Computed values

the tetragonal CoFe4(001) surface (I4/mmm, tetragonal) (thickness t = 7.1 Å) was studied in AM05, where its total magnetic moment per atom equals 2.57 Bohr magnetons per atom.
A two-dimensional crystal of ordered VCl1.5Br1.5 was studied in rVV10, where its total magnetic moment per atom equals 0.50 Bohr magnetons per atom.
the CrCo2Si Heusler alloy(110) surface (thickness t = 4.0 Å) was studied in GGA-PBE, where its total magnetic moment per atom equals 0.62 Bohr magnetons per atom.
scheelite-type CrYO4 was studied in GGA-PBEsol, where its total magnetic moment per atom equals 0.17 Bohr magnetons per atom.